When K2Pb(SO4)2 (space group R-3m) is calculated with r²SCAN with spin–orbit coupling, the valence-band spin splitting is 0.00 meV, the k-linear spin-splitting coefficient of the valence band is 0.00 eV Å, the conduction-electron spin splitting is 0.00 meV and the conduction-band spin-splitting coefficient α is 0.00 eV Å. When HfBaS$_3$ (space group R$\bar{3}$c, No. 167) is calculated with r²SCAN with spin–orbit coupling, the valence-band spin splitting is 0.00 meV, the k-linear spin-splitting coefficient of the valence band is 0.00 eV Å, the Δ$_{SO}$ (conduction band) is 0.22 eV, the conduction-electron spin splitting is 0.00 meV and the conduction-band spin-splitting coefficient α is 0.00 eV Å. When BeRb$_2$SiSe$_4$ (space group Fddd, No. 70) is calculated with r²SCAN with spin–orbit coupling, the valence-band spin splitting is 0.00 meV, the k-linear spin-splitting coefficient of the valence band is 0.00 eV Å, the conduction-electron spin splitting is 0.00 meV and the conduction-band spin-splitting coefficient α is 0.00 eV Å. We ran r²SCAN with spin–orbit coupling on orthorhombic Ge(PO4)F (space group Pnma) and found that its valence-band spin splitting is 0.00 meV, its k-linear spin-splitting coefficient of the valence band is 0.00 eV Å, its conduction-electron spin splitting is 0.00 meV and its conduction-band spin-splitting coefficient α is 0.00 eV Å. When In$_2$K$_4$Si$_8$O$_{21}$ (space group P2$_1$/c, No. 14) is calculated with r²SCAN with spin–orbit coupling, the valence-band spin splitting is 0.00 meV, the k-linear spin-splitting coefficient of the valence band is 0.00 eV Å, the conduction-electron spin splitting is 0.00 meV and the conduction-band spin-splitting coefficient α is 0.00 eV Å. When CaLiBrCl$_2$ (space group P2$_1$/m, No. 11) is calculated with r²SCAN with spin–orbit coupling, the valence-band spin splitting is 0.00 meV, the k-linear spin-splitting coefficient of the valence band is 0.00 eV Å, the conduction-electron spin splitting is 0.00 meV and the conduction-band spin-splitting coefficient α is 0.00 eV Å. When Sr10O(PO4)6 (space group P3) is calculated with r²SCAN with spin–orbit coupling, the valence-band spin splitting is 1 meV and the conduction-electron spin splitting is 0.00 meV. When C10H6B2N4F4 (space group C2/m) is calculated with r²SCAN with spin–orbit coupling, the valence-band spin splitting is 0.00 meV, the k-linear spin-splitting coefficient of the valence band is 0.00 eV Å, the conduction-electron spin splitting is 0.00 meV and the conduction-band spin-splitting coefficient α is 0.00 eV Å. We ran r²SCAN with spin–orbit coupling on Pd$_2$SBr$_2$ (space group I4$_1$/amd, No. 141) and found that its valence-band spin splitting is 0.00 meV, its k-linear spin-splitting coefficient of the valence band is 0.00 eV Å, its conduction-electron spin splitting is 0.00 meV and its conduction-band spin-splitting coefficient α is 0.00 eV Å. We ran r²SCAN with spin–orbit coupling on Na$_2$H$_2$P$_2$O$_7$ (space group Fddd, No. 70) and found that its valence-band spin splitting is 0.00 meV, its k-linear spin-splitting coefficient of the valence band is 0.00 eV Å, its conduction-electron spin splitting is 0.00 meV and its conduction-band spin-splitting coefficient α is 0.00 eV Å. We ran r²SCAN with spin–orbit coupling on PtRb$_2$Po$_2$ (space group Immm, No. 71) and found that its valence-band spin splitting is 0.00 meV, its k-linear spin-splitting coefficient of the valence band is 0.00 eV Å, its conduction-electron spin splitting is 0.00 meV and its conduction-band spin-splitting coefficient α is 0.00 eV Å. When Cs$_2$Ge$_4$O$_9$ (space group P6$_3$/m, No. 176) is calculated with r²SCAN with spin–orbit coupling, the valence-band spin splitting is 0.00 meV, the k-linear spin-splitting coefficient of the valence band is 0.00 eV Å, the conduction-electron spin splitting is 0.00 meV and the conduction-band spin-splitting coefficient α is 0.00 eV Å. We ran r²SCAN with spin–orbit coupling on SrP$_2$O$_6$ (space group P2$_1$/c, No. 14) and found that its valence-band spin splitting is 0.00 meV, its k-linear spin-splitting coefficient of the valence band is 0.00 eV Å, its conduction-electron spin splitting is 0.00 meV and its conduction-band spin-splitting coefficient α is 0.00 eV Å. When BiYCaSrO$_6$ (space group P$\bar{1}$, No. 2) is calculated with r²SCAN with spin–orbit coupling, the valence-band spin splitting is 0.00 meV, the k-linear spin-splitting coefficient of the valence band is 0.00 eV Å, the conduction-electron spin splitting is 0.00 meV and the conduction-band spin-splitting coefficient α is 0.00 eV Å. We ran r²SCAN with spin–orbit coupling on Y$_3$PO$_3$ (space group C2/m, No. 12) and found that its valence-band spin splitting is 0.00 meV, its k-linear spin-splitting coefficient of the valence band is 0.00 eV Å, its conduction-electron spin splitting is 0.00 meV and its conduction-band spin-splitting coefficient α is 0.00 eV Å. We ran r²SCAN with spin–orbit coupling on La2AsH3 (space group C2/m) and found that its valence-band spin splitting is 0.00 meV, its k-linear spin-splitting coefficient of the valence band is 0.00 eV Å, its conduction-electron spin splitting is 0.00 meV and its conduction-band spin-splitting coefficient α is 0.00 eV Å. We ran r²SCAN with spin–orbit coupling on GeSi$_2$H (space group P$\bar{3}$m1, No. 164) and found that its valence-band spin splitting is 0.00 meV, its k-linear spin-splitting coefficient of the valence band is 0.00 eV Å, its conduction-electron spin splitting is 0.00 meV and its conduction-band spin-splitting coefficient α is 0.00 eV Å. When GaCu$_2$BiSe$_4$ (space group I$\bar{4}$2m, No. 121) is calculated with r²SCAN with spin–orbit coupling, the valence-band spin splitting is 13 meV, the k-linear spin-splitting coefficient of the valence band is 0.19 eV Å, the conduction-electron spin splitting is 340 meV and the conduction-band spin-splitting coefficient α is 1.9 eV Å. When Ta$_3$InO$_9$ (space group P2$_1$/m, No. 11) is calculated with r²SCAN with spin–orbit coupling, the valence-band spin splitting is 0.00 meV, the k-linear spin-splitting coefficient of the valence band is 0.00 eV Å, the conduction-electron spin splitting is 0.00 meV and the conduction-band spin-splitting coefficient α is 0.00 eV Å. When NbBaO$_2$N (space group P4mm, No. 99) is calculated with r²SCAN with spin–orbit coupling, the valence-band spin splitting is 35 meV and the conduction-electron spin splitting is 0.00 meV. When ScK$_3$Si$_2$O$_7$ (space group P6$_3$/mmc, No. 194) is calculated with r²SCAN with spin–orbit coupling, the valence-band spin splitting is 0.00 meV, the k-linear spin-splitting coefficient of the valence band is 0.00 eV Å, the conduction-electron spin splitting is 0.00 meV and the conduction-band spin-splitting coefficient α is 0.00 eV Å. We ran r²SCAN with spin–orbit coupling on tetragonal KBiF6 (potassium bismuth fluoride) (space group P4_2/mcm) and found that its valence-band spin splitting is 0.00 meV, its k-linear spin-splitting coefficient of the valence band is 0.00 eV Å, its conduction-electron spin splitting is 0.00 meV and its conduction-band spin-splitting coefficient α is 0.00 eV Å. When GeS$_2$O$_8$ (space group C2/c, No. 15) is calculated with r²SCAN with spin–orbit coupling, the valence-band spin splitting is 0.00 meV, the k-linear spin-splitting coefficient of the valence band is 0.00 eV Å, the conduction-electron spin splitting is 0.00 meV and the conduction-band spin-splitting coefficient α is 0.00 eV Å. When SrHgZn2F8 (space group I-4) is calculated with r²SCAN with spin–orbit coupling, the valence-band spin splitting is 140 meV and the conduction-electron spin splitting is 0.00 meV. We ran r²SCAN with spin–orbit coupling on rhombohedral LiNO3 (space group R-3c) and found that its valence-band spin splitting is 0.00 meV, its k-linear spin-splitting coefficient of the valence band is 0.00 eV Å, its conduction-electron spin splitting is 0.00 meV and its conduction-band spin-splitting coefficient α is 0.00 eV Å. We ran r²SCAN with spin–orbit coupling on BeBaAsH (space group P4/nmm, No. 129) and found that its valence-band spin splitting is 0.00 meV, its k-linear spin-splitting coefficient of the valence band is 0.00 eV Å, its conduction-electron spin splitting is 0.00 meV and its conduction-band spin-splitting coefficient α is 0.00 eV Å. When C$_{36}$H$_{34}$O$_2$ (space group P$\bar{1}$, No. 2) is calculated with r²SCAN with spin–orbit coupling, the valence-band spin splitting is 0.00 meV, the k-linear spin-splitting coefficient of the valence band is 0.00 eV Å, the conduction-electron spin splitting is 0.00 meV and the conduction-band spin-splitting coefficient α is 0.00 eV Å. We ran r²SCAN with spin–orbit coupling on Ac$_2$H$_4$Te (space group R$\bar{3}$m, No. 166) and found that its valence-band spin splitting is 0.00 meV, its k-linear spin-splitting coefficient of the valence band is 0.00 eV Å, its conduction-electron spin splitting is 0.00 meV and its conduction-band spin-splitting coefficient α is 0.00 eV Å. When InCs$_3$I$_4$ (space group Cmmm, No. 65) is calculated with r²SCAN with spin–orbit coupling, the valence-band spin splitting is 0.00 meV, the k-linear spin-splitting coefficient of the valence band is 0.00 eV Å, the conduction-electron spin splitting is 0.00 meV and the conduction-band spin-splitting coefficient α is 0.00 eV Å. We ran r²SCAN with spin–orbit coupling on TlFr$_2$SbBr$_6$ (space group Fm$\bar{3}$m, No. 225) and found that its valence-band spin splitting is 0.00 meV, its k-linear spin-splitting coefficient of the valence band is 0.00 eV Å, its Δ$_{SO}$ (conduction band) is 0.83 eV, its conduction-electron spin splitting is 0.00 meV and its conduction-band spin-splitting coefficient α is 0.00 eV Å. When InLaSr$_2$Se$_5$ (space group Cmc2$_1$, No. 36) is calculated with r²SCAN with spin–orbit coupling, the valence-band spin splitting is 4 meV, the k-linear spin-splitting coefficient of the valence band is 0.23 eV Å, the conduction-electron spin splitting is 0.00 meV and the conduction-band spin-splitting coefficient α is 0.16 eV Å. When Ga$_8$InCs$_3$ (space group I$\bar{4}$m2, No. 119) is calculated with r²SCAN with spin–orbit coupling, the valence-band spin splitting is 33 meV and the conduction-electron spin splitting is 6 meV.